formula	space group	theory	Sb–O nearest-neighbor distance [Å]	Ba–O nearest-neighbor distance [Å]
Ba1 O6 Sb2	P-31m, no. 162	r2SCAN meta-GGA	2.00	2.72